First-principles data

[r²SCAN] additional Ba atom in organosilicate glass (SiCOH) with a 25% fraction of CH2 bridging groups, charge +2, mean over cells' lowest sites (remark: this method missed its lab check; the glass is a bond-switching model): nearest-neighbour distance from Ba = 2.66 Å
[r²SCAN] interstitial Ba solute atom in hydrogenated amorphous silicon carbonitride SiCN:H (39% H), charge +2, mean over cells' lowest sites (remark: this method missed its lab check; the glass is a bond-switching model): nearest-neighbour distance from Ba = 2.60 Å